Computed values

Formula	System	Theory	Ge–N distance to the leaving group [Å]	Absolute value of the imaginary frequency [cm-1]	Interatomic distance r(Ge-O) for the developing bond [Å]	Angle θ between the incipient bond and the bond to the leaving group (LG) [deg]
third transition state in the aqueous cleavage of the Ge-N bond of GeF3-NHGe(OH)3 (a cluster model of the oxidised surface of a nitride of Ge) by H3PO4	3 further explicit waters, etchant at 1 mol/L, associative path; at this point: Ge-O forms	B3LYP-D4/C-PCM	2.008	65	3.160	77